Simulation summary

transition state in the aqueous cleavage of the Si-H bond of Si(GeH3)3-H (a cluster model of SiGe) by HF with H3O⁺, 3 further explicit waters, etchant at 1 mol/L, its parts already together, direct path with no adduct; at this point: Si-F forms, Si-H breaks and 3 H transfers | ωB97M-V/SMD//B3LYP-D4 | Wiberg bond index (WBI) for the Si-H bond to the departing group: 0.43 | net atomic charge of the silicon centre from intrinsic atomic orbitals: 0.45 e | IAO charge on the leaving H: -0.25 e | Wiberg bond order of the Si–F bond being formed: 0.34
third transition state in the aqueous cleavage of the Si-H bond of SiH(NH2)2-H (a cluster model of hydrogen-rich nitride or polysilazane) by HF, 3 further explicit waters, etchant at 1 mol/L, associative path; at this point: Si-H breaks and H transfer | ωB97M-V/SMD//B3LYP-D4 | Wiberg bond index (WBI) for the Si-H bond to the departing group: 0.17 | net atomic charge of the silicon centre from intrinsic atomic orbitals: 1.59 e | IAO charge on the leaving H: -0.59 e
first transition state in the aqueous oxidation of the Si-H bond of Si(SiH3)F2-H (a cluster model of silicon) by H2O2 with HF, 3 further explicit waters, etchant at 1 mol/L, its parts already together, multistep oxidation; at this point: Si-O forms and H transfer | ωB97M-V/SMD//B3LYP-D4 | Wiberg bond index (WBI) for the Si-H bond to the departing group: 0.85 | net atomic charge of the silicon centre from intrinsic atomic orbitals: 1.31 e | IAO charge on the leaving H: -0.21 e | Wiberg bond order of the Si–O bond being formed: 0.40
second transition state in the aqueous cleavage of the Si-H bond of Si(GeH3)3-H (a cluster model of SiGe) by water (helped by NH3), 3 further explicit waters, etchant at 1 mol/L, associative path; at this point: Si-H breaks and H transfer | ωB97M-V/SMD//B3LYP-D4 | Wiberg bond index (WBI) for the Si-H bond to the departing group: 0.26 | net atomic charge of the silicon centre from intrinsic atomic orbitals: 0.53 e | IAO charge on the leaving H: -0.28 e
second transition state in the aqueous cleavage of the Si-H bond of Si(GeH3)3-H (a cluster model of SiGe) by NH2O⁻, 3 further explicit waters, etchant at 1 mol/L, associative path; at this point: Si-H breaks and H transfer | ωB97M-V/SMD//B3LYP-D4 | Wiberg bond index (WBI) for the Si-H bond to the departing group: 0.14 | net atomic charge of the silicon centre from intrinsic atomic orbitals: 0.55 e | IAO charge on the leaving H: -0.26 e
intermediate in the aqueous cleavage of the Si-H bond of SiH(OH)2-H by HF, 3 further explicit waters, etchant at 1 mol/L, associative path; at this point: adduct | ωB97M-V/SMD//B3LYP-D4 | Wiberg bond index (WBI) for the Si-H bond to the departing group: 0.84 | net atomic charge of the silicon centre from intrinsic atomic orbitals: 1.41 e | IAO charge on the leaving H: -0.25 e | WBI of the newly formed Si–F bond: 0.44
first transition state in the aqueous cleavage of the Si-H bond of Si(OH)3-H by HF with H3O⁺, 3 further explicit waters, etchant at 1 mol/L, its parts already together, associative path; at this point: Si-F forms and H transfer | ωB97M-V/SMD//B3LYP-D4 | Wiberg bond index (WBI) for the Si-H bond to the departing group: 0.84 | net atomic charge of the silicon centre from intrinsic atomic orbitals: 1.67 e | IAO charge on the leaving H: -0.21 e | Wiberg bond order of the Si–F bond being formed: 0.21
intermediate in the aqueous cleavage of the Si-H bond of Si(SiH3)F2-H (a cluster model of silicon) by water (helped by H3PO4), 3 further explicit waters, etchant at 1 mol/L, associative path; at this point: adduct | ωB97M-V/SMD//B3LYP-D4 | Wiberg bond index (WBI) for the Si-H bond to the departing group: 0.86 | net atomic charge of the silicon centre from intrinsic atomic orbitals: 1.31 e | IAO charge on the leaving H: -0.21 e | WBI of the newly formed Si–O bond: 0.65
first transition state in the aqueous cleavage of the Si-H bond of Si(SiH3)3-H (a cluster model of silicon) by OH⁻, 2 further explicit waters, etchant at 1 mol/L, associative path; at this point: Si-O forms | ωB97M-V/SMD//B3LYP-D4 | Wiberg bond index (WBI) for the Si-H bond to the departing group: 0.81 | net atomic charge of the silicon centre from intrinsic atomic orbitals: 0.14 e | IAO charge on the leaving H: -0.24 e | Wiberg bond order of the Si–O bond being formed: 0.18